{"compound": "HfTi2C3", "space_group": "P-3m1", "method": "MACE-MPA-0 (machine-learned potential)", "lowest zone-center optical phonon frequency (negative if imaginary) [cm^-1]": 153.8}
{"compound": "Pb3ZrHf2O9", "space_group": "Pmm2", "method": "GGA-PBEsol", "lowest zone-center optical phonon frequency (negative if imaginary) [cm^-1]": -56.47, "⟨ε∞⟩": 6.140, "long-wavelength index of refraction (isotropic average)": 2.478}
{"compound": "Al3AsSb2", "space_group": "P3m1", "system": "+4.5% shear strain between [0001] and [1-100]", "method": "PET-MAD-S 1.6+D3(BJ) (machine-learned potential)", "lowest zone-center optical phonon frequency (negative if imaginary) [cm^-1]": 46.44}
{"compound": "hcp Cu", "space_group": "P63/mmc", "system": "-1.2% biaxial strain in the (11-20) plane", "method": "GGA-PBE", "lowest zone-center optical phonon frequency (negative if imaginary) [cm^-1]": 117.8}
{"compound": "ordered Ba0.5Sr0.5Pd2As2", "space_group": "C2/m", "method": "PET-OMAD-S (machine-learned potential)", "lowest zone-center optical phonon frequency (negative if imaginary) [cm^-1]": 12.55}
{"compound": "BiSbSTe2", "space_group": "R3m", "method": "SevenNet-0+D3(BJ) (machine-learned potential)", "lowest zone-center optical phonon frequency (negative if imaginary) [cm^-1]": 35.98}
{"compound": "ordered AlP0.5Sb0.5", "space_group": "R3m", "method": "GGA-PBE", "lowest zone-center optical phonon frequency (negative if imaginary) [cm^-1]": 74.96}
{"compound": "AlGaO3", "space_group": "R3c", "system": "(0001) plane strained biaxially by +3.6%", "method": "r²SCAN", "lowest zone-center optical phonon frequency (negative if imaginary) [cm^-1]": 180.1, "⟨ε∞⟩": 3.660, "long-wavelength index of refraction (isotropic average)": 1.913, "ne − no": -0.062}
{"compound": "Si3Ge5", "space_group": "Pmm2", "system": "+0.75% biaxial strain in the (100) plane", "method": "r²SCAN", "lowest zone-center optical phonon frequency (negative if imaginary) [cm^-1]": 86.00}
{"compound": "anti-Ruddlesden-Popper Sr4Sb2O", "method": "r²SCAN", "lowest zone-center optical phonon frequency (negative if imaginary) [cm^-1]": -28.73}
{"compound": "Pb2SnTiO6", "space_group": "R3m", "method": "MACE-MPA-0 (machine-learned potential)", "lowest zone-center optical phonon frequency (negative if imaginary) [cm^-1]": -99.08}
{"compound": "ordered Ga0.5Al0.5P", "space_group": "P-4m2", "system": "(001) plane strained biaxially by +0.5%", "method": "GGA-PBE", "lowest zone-center optical phonon frequency (negative if imaginary) [cm^-1]": 124.3, "⟨ε∞⟩": 9.377, "long-wavelength index of refraction (isotropic average)": 3.062}
{"compound": "ScAlN2", "space_group": "P4/mmm", "system": "-1% uniaxial strain along [100]", "method": "GGA-PBEsol", "remark": "doubtful", "lowest zone-center optical phonon frequency (negative if imaginary) [cm^-1]": 186.3}
{"compound": "cubic LaAlO3", "space_group": "Pm-3m", "system": "+1.12% shear strain between [001] and [110]", "method": "WC", "lowest zone-center optical phonon frequency (negative if imaginary) [cm^-1]": 152.1}
{"compound": "CuSe", "space_group": "P63mc", "method": "GGA-PBEsol", "lowest zone-center optical phonon frequency (negative if imaginary) [cm^-1]": 58.49}
{"compound": "CaZnO2", "space_group": "R-3m", "method": "rigid-ion Morse (force field)", "lowest zone-center optical phonon frequency (negative if imaginary) [cm^-1]": 123.0}